At the r2SCAN meta-GGA level, a Ta-on-Zr substitution in monoclinic zirconia (in its lowest form at each charge) (remark: the supercell may bias an open shell's anisotropy; not checked against measurements) shows a slope of the formation energy with tensile biaxial strain in the (001) plane (charge 0) of 62 meV/% and a slope of the formation energy with tensile strain under uniaxial stress along [100] (charge 0) of 11 meV/%.
At the r2SCAN meta-GGA level, interstitial Mo in alpha-Al2O3 in R-3c (in its lowest form at each charge) (remark: the supercell may bias an open shell's anisotropy; not checked against measurements) shows a slope of the formation energy with tensile biaxial strain in the (001) plane (charge +2, Fermi level at the valence band top) of -279 meV/% and a slope of the formation energy with tensile strain under uniaxial stress along [100] (charge +2, Fermi level at the valence band top) of -98 meV/%.
According to DD-r2SCAN, the N interstitial in β-gallium oxide in C2/m (in its lowest form at each charge) (remark: the supercell may bias an open shell's anisotropy; not checked against measurements) has a slope of the formation energy with tensile biaxial strain in the (001) plane (charge 0) of -164 meV/% and a slope of the formation energy with tensile strain under uniaxial stress along [100] (charge 0) of -10 meV/%.
At the HSE06 hybrid DFT level, a Pd-on-Si substitution in low quartz (silica) (in its lowest form at each charge) (remark: the spin is unsure; the supercell may bias an open shell's anisotropy; not checked against measurements) shows a slope of the formation energy with tensile biaxial strain in the (001) plane (charge 0) of 34 meV/%, a slope of the formation energy with tensile strain under uniaxial stress along [100] (charge 0, minimum over orientations) of -29 meV/% and a slope of the formation energy with tensile strain under uniaxial stress along [100] (charge 0, maximum over orientations) of 42 meV/%.
At the HSEsol level, Ag on Ga's site in InGaZnO4 in P2/m (with its cations ordered, in its lowest form at each charge) (remark: the supercell may bias an open shell's anisotropy; not checked against measurements) shows a slope of the formation energy with tensile biaxial strain in the (001) plane (charge -1, Fermi level at the valence band top) of -196 meV/% and a slope of the formation energy with tensile strain under uniaxial stress along [100] (charge -1, Fermi level at the valence band top) of -35 meV/%.
At the DD-r2SCAN level, a P-on-O substitution in MgO (magnesium oxide) (in its lowest form at each charge) (remark: the supercell may bias an open shell's anisotropy; not checked against measurements) shows a slope of the formation energy with tensile biaxial strain in the (001) plane (charge +1, Fermi level at the valence band top) of -293 meV/%, a slope of the formation energy with tensile strain under uniaxial stress along [110] (charge +1, Fermi level at the valence band top, minimum over orientations) of -174 meV/% and a slope of the formation energy with tensile strain under uniaxial stress along [110] (charge +1, Fermi level at the valence band top, maximum over orientations) of -101 meV/%.
According to r2SCAN meta-GGA, a Cd-on-Si substitution in beta-silicon nitride (in its lowest form at each charge) (remark: the supercell may bias an open shell's anisotropy; not checked against measurements) has a slope of the formation energy with tensile biaxial strain in the (001) plane (charge -1, Fermi level at the valence band top) of -394 meV/%, a slope of the formation energy with tensile strain under uniaxial stress along [100] (charge -1, Fermi level at the valence band top, minimum over orientations) of -166 meV/% and a slope of the formation energy with tensile strain under uniaxial stress along [100] (charge -1, Fermi level at the valence band top, maximum over orientations) of -36 meV/%.
At the r2SCAN meta-GGA level, an Os-on-Hf substitution in m-hafnium oxide (in its lowest form at each charge) (remark: the supercell may bias an open shell's anisotropy; not checked against measurements) shows a slope of the formation energy with tensile biaxial strain in the (001) plane (charge +1, Fermi level at the valence band top) of 126 meV/% and a slope of the formation energy with tensile strain under uniaxial stress along [100] (charge +1, Fermi level at the valence band top) of 39 meV/%.
According to DD-r2SCAN, a complex of a N-on-O substitution and a N-on-O substitution in bixbyite indium oxide in Ia-3 (in its lowest form at each charge) (remark: the supercell may bias an open shell's anisotropy; not checked against measurements) has a slope of the formation energy with tensile biaxial strain in the (001) plane (charge +1, Fermi level at the valence band top, minimum over orientations) of -114 meV/%, a slope of the formation energy with tensile biaxial strain in the (001) plane (charge +1, Fermi level at the valence band top, maximum over orientations) of 57 meV/%, a slope of the formation energy with tensile strain under uniaxial stress along [110] (charge +1, Fermi level at the valence band top, minimum over orientations) of -39 meV/% and a slope of the formation energy with tensile strain under uniaxial stress along [110] (charge +1, Fermi level at the valence band top, maximum over orientations) of 65 meV/%.
At the HSE06 hybrid DFT level, a complex of a missing O atom and the H interstitial in zircon-type ZrSiO4 (in its lowest form at each charge) (remark: the supercell may bias an open shell's anisotropy; not checked against measurements) shows a slope of the formation energy with tensile biaxial strain in the (001) plane (charge -2, Fermi level at the valence band top) of 15 meV/%, a slope of the formation energy with tensile strain under uniaxial stress along [100] (charge -2, Fermi level at the valence band top, minimum over orientations) of -32 meV/% and a slope of the formation energy with tensile strain under uniaxial stress along [100] (charge -2, Fermi level at the valence band top, maximum over orientations) of 46 meV/%.
According to r2SCAN meta-GGA, a complex of a missing O atom and a missing Zr atom in HfZrO4 (HZO) in Pc (an ordered alloy, in its lowest form at each charge) (remark: the supercell may bias an open shell's anisotropy; not checked against measurements) has a slope of the formation energy with tensile biaxial strain in the (001) plane (charge -3, Fermi level at the valence band top) of -25 meV/% and a slope of the formation energy with tensile strain under uniaxial stress along [100] (charge -3, Fermi level at the valence band top) of 55 meV/%.
At the DD-r2SCAN level, Cu on Ti's site in anatase TiO2 in I41/amd (in its lowest form at each charge) (remark: the supercell may bias an open shell's anisotropy; not checked against measurements) shows a slope of the formation energy with tensile biaxial strain in the (001) plane (charge -2, Fermi level at the valence band top) of -95 meV/% and a slope of the formation energy with tensile strain under uniaxial stress along [100] (charge -2, Fermi level at the valence band top) of -38 meV/%.